| Formula | Theory | Remark | Result |
|---|---|---|---|
| monoclinic XeF4(11-1) deposited on rhombohedral GeSb2Te4(0001) | r²SCAN+rVV10 | - | work per unit area to separate the interface into two free surfaces 0.208 J m-2; minimum distance across the interface d_min 3.04 angstrom; interface dipole barrier 0.426 eV |
| orthorhombic ThS2(100) deposited on monoclinic Ga2O3(100) | r²SCAN+rVV10 | - | work per unit area to separate the interface into two free surfaces 0.318 J m-2; minimum distance across the interface d_min 2.61 angstrom; interface dipole barrier -0.313 eV |
| cubic Ge(111) deposited on orthorhombic YCuS2(001) | r²SCAN+rVV10 | - | work per unit area to separate the interface into two free surfaces 0.789 J m-2; minimum distance across the interface d_min 2.32 angstrom; interface dipole barrier 0.00967 eV |
| tetragonal Cu2ZnGeTe4(001) deposited on cubic MgSe(100) | r²SCAN+rVV10 | - | work per unit area to separate the interface into two free surfaces 0.439 J m-2; minimum distance across the interface d_min 2.66 angstrom; interface dipole barrier 0.817 eV |
| Pmc21 AlGaN2(010) [wurtzite (10-10)] on P-3m1 CaMg2N2(0001) | r²SCAN+rVV10 | - | work per unit area to separate the interface into two free surfaces 1.63 J m-2; minimum distance across the interface d_min 1.98 angstrom; interface dipole barrier 1.88 eV |
| orthorhombic MgB4(001) deposited on monoclinic As2S3(010) | r²SCAN+rVV10 | - | work per unit area to separate the interface into two free surfaces 1.86 J m-2; minimum distance across the interface d_min 1.90 angstrom; interface dipole barrier -0.973 eV |
| hexagonal MoC(10-10) deposited on monoclinic MgGeO3(110) | r²SCAN+rVV10 | this method failed a lab check: work of separation | work per unit area to separate the interface into two free surfaces 0.773 J m-2 |
| cubic NaBr(100) deposited on cubic CsPbBr3(100) | r²SCAN+rVV10 | - | work per unit area to separate the interface into two free surfaces 0.373 J m-2; minimum distance across the interface d_min 3.07 angstrom; interface dipole barrier -0.177 eV |